Q: What does PET-OMAD-S (machine-learned potential) give for Cs2HgGeSe4 [I-42m, No. 121]?
A: The E_f is -0.71 eV atom⁻¹.

Q: What does LDA give for Ti3Pt3Ge2C [I-4m2, No. 119]?
A: The E_f is -0.40 eV atom⁻¹.

Q: What does revTPSS give for intermetallic Ta2RuAl3 [P6_3/mmc, No. 194] (remark: doubtful: it includes the strain energy of another functional's geometry)?
A: The E_f is -0.42 eV atom⁻¹.

Q: What does PET-OMAD-S+D3(BJ) (machine-learned potential) give for Rh4As4SeS3 [R3, No. 146]?
A: The E_f is -0.73 eV atom⁻¹.

Task: estimate the PBEsol result for cesium yttrium mercury bromide (CsYHgBr6) [P312, No. 149].
Answer: E_f -1.54 eV atom⁻¹

Q: What does MACE-MPA-0 (machine-learned potential) give for In2B5N4As3 [Cm, No. 8]?
A: The E_f is -0.07 eV atom⁻¹.

Q: What does HSE06 give for HfTi3Si2C6 [P3m1] (remark: doubtful: it includes the strain energy of another functional's geometry)?
A: The E_f is -0.19 eV atom⁻¹.

Task: estimate the r2SCAN result for ordered W0.25Mo0.75N [Pmm2, No. 25].
Answer: E_f -0.36 eV atom⁻¹

Task: estimate the mBEEF result for intermetallic HfTiNbAu [P4mm, No. 99].
Answer: E_f -0.34 eV atom⁻¹

Task: estimate the HSE06 result for ordered Ga0.4Al0.6Bi [I-4m2, No. 119].
Answer: E_f -0.03 eV atom⁻¹

Q: What does WC give for Zn2La2CuAgP4 [Cm, No. 8] (remark: doubtful: it includes the strain energy of another functional's geometry)?
A: The E_f is -0.75 eV atom⁻¹.

Q: What does WC give for zirconium vanadium carbide (ZrV5C6) [P4/mmm, No. 123] (remark: doubtful: it includes the strain energy of another functional's geometry)?
A: The E_f is -0.51 eV atom⁻¹.